{"formula": "WBe71", "sg": "P-62m", "xc": "r2SCAN", "crystallographic density Dx [g/cm^3]": 2.34, "E_coh [eV per atom]": 3.82, "electronic density of states at the Fermi level N(EF) [per eV per atom]": 0.138}
{"formula": "TbTh2Al6", "sg": "#12", "xc": "r2SCAN", "crystallographic density Dx [g/cm^3]": 6.29, "decomposition energy ΔEd (compound minus competing phases) [meV atom⁻¹]": 35, "electronic density of states at the Fermi level N(EF) [per eV per atom]": 0.39}
{"formula": "CsZr2Te3", "sg": "#187", "xc": "r2SCAN", "crystallographic density Dx [g/cm^3]": 6.14, "decomposition energy ΔEd (compound minus competing phases) [meV atom⁻¹]": 109, "E_coh [eV per atom]": 4.20, "electronic density of states at the Fermi level N(EF) [per eV per atom]": 0.30}
{"formula": "NiSi3As", "sg": "#164", "xc": "r2SCAN", "crystallographic density Dx [g/cm^3]": 4.14, "decomposition energy ΔEd (compound minus competing phases) [meV atom⁻¹]": 22, "E_coh [eV per atom]": 4.54, "electronic density of states at the Fermi level N(EF) [per eV per atom]": 0.13}
{"formula": "Ti5Sn3C3", "sg": "#156", "xc": "r2SCAN", "crystallographic density Dx [g/cm^3]": 6.21, "decomposition energy ΔEd (compound minus competing phases) [meV atom⁻¹]": 84, "E_coh [eV per atom]": 5.79, "electronic density of states at the Fermi level N(EF) [per eV per atom]": 0.47}
{"formula": "TlGePS", "sg": "Pmn21", "xc": "r²SCAN+rVV10", "crystallographic density Dx [g/cm^3]": 5.67, "decomposition energy ΔEd (compound minus competing phases) [meV atom⁻¹]": 60, "E_coh [eV per atom]": 3.49}
{"formula": "K3LaV2O8", "sg": "#12", "xc": "r2SCAN", "crystallographic density Dx [g/cm^3]": 3.37, "decomposition energy ΔEd (compound minus competing phases) [meV atom⁻¹]": 29, "E_coh [eV per atom]": 5.53}
{"formula": "half-Heusler NbCoSb", "measured": "density = 8.853 g/cm³ (half-Heusler, polycrystal, from lattice constant, hot pressed at 1000 C, X-ray density)", "xc": "r2SCAN", "crystallographic density Dx [g/cm^3]": 8.64, "decomposition energy ΔEd (compound minus competing phases) [meV atom⁻¹]": 159, "E_coh [eV per atom]": 4.76, "electronic density of states at the Fermi level N(EF) [per eV per atom]": 1.14}
{"formula": "LaCuBi2", "sg": "#129", "xc": "PBEsol", "crystallographic density Dx [g/cm^3]": 10.03, "electronic density of states at the Fermi level N(EF) [per eV per atom]": 0.32}
{"formula": "Hf2Ag", "sg": "#139", "xc": "r²SCAN+rVV10", "crystallographic density Dx [g/cm^3]": 12.74, "decomposition energy ΔEd (compound minus competing phases) [meV atom⁻¹]": -30, "E_coh [eV per atom]": 5.62, "electronic density of states at the Fermi level N(EF) [per eV per atom]": 0.37}
{"formula": "BaCuN", "sg": "#131", "xc": "r2SCAN", "crystallographic density Dx [g/cm^3]": 6.10, "decomposition energy ΔEd (compound minus competing phases) [meV atom⁻¹]": 99, "E_coh [eV per atom]": 3.96, "electronic density of states at the Fermi level N(EF) [per eV per atom]": 0.15}
{"formula": "NaB2O2N", "sg": "#42", "xc": "r²SCAN+rVV10", "crystallographic density Dx [g/cm^3]": 2.52, "decomposition energy ΔEd (compound minus competing phases) [meV atom⁻¹]": 335, "E_coh [eV per atom]": 5.80}